DFT results

r²SCAN+rVV10 run on fluorinated monoclinic HfO2(-111), with 18.3 F per nm², etch step HCl(g) → Cl (on 1 Hf) + H (on 1 O), with the surface's Hf-F and Hf-F formed, and O-Hf and Hf-F parted (HCl splitting its H-Cl bond, starting over Hf and O), 1.31 nm² cell (remark: not checked against measurements; a higher saddle may lie on the way; the saddle covers only a later part of the step; the surface is metastable, as it has a lower form) finished: activation energy from the adsorbed state = 1.01 eV, energy of the transition state relative to the isolated reactants = 0.61 eV, overall activation energy, taken as the largest climb from any state to a later one = 1.01 eV
r²SCAN+rVV10 run on α-cristobalite SiO2(101) with a single-silanol density of 4.9 nm⁻², band of the O-H stretch of hydrogen-bonded OH bonded to Hf and Si (one mode per cell) at the reacting site before the step O-HfI3* + H2S → O-HfI2(SH)* + HI (earlier: HfI4 binds at O-H and loses I as HI), 1.6 nm² cell (remark: not checked against measurements) finished: absolute IR intensity A per cell (E-field perpendicular to the surface) = 2.0 km/mol